{"formula": "Si(110):H (1 H per top Si)", "case": "etch step (*Si)(*SiH)2SiCl + HCl(g) → (*SiH)2SiCl2 + *SiH (HCl breaking the Si-Si back bond), periodic slab with a lateral area of 1.25 nm²", "xc": "r²SCAN+rVV10", "Si-Cl distance at the transition state (a bond that the reaction forms) [Å]": 2.40, "Si-H distance at the transition state (a bond that the reaction forms) [Å]": 2.19, "Cl-H distance at the transition state (a bond that the reaction breaks) [Å]": 1.35, "Si-Si distance at the transition state (a bond that the reaction breaks) [Å]": 2.96, "lower bound on the transition state's imaginary frequency [cm-1]": 469}